Computed values

formula & symmetry & case & functional & ΔE_O* (r2SCAN) [eV] \\
\hline
BeGe4Sb2Ti3 (001) surface & #129 & slab: large & r²SCAN & -0.27 \\
Co2NiPt3 (110) surface & #12 & slab: large & r²SCAN & -0.34 \\
Co4IrPt4 (001) surface & #139 & - & r²SCAN & 1.76 \\
Ag6HfY (001) surface & #99 & slab: large & r²SCAN & 1.85 \\
NiSi3Ti3 & #12 & - & r²SCAN & -1.77 \\
AlCuRu8 (001) surface & #10 & slab: large & r²SCAN & -1.07 \\
Fe3Rh2Ga & P4/mmm & (110) surface, slab: large & r²SCAN & -1.08 \\
BCLa2 (100) surface & #12 & - & r²SCAN & -2.90 \\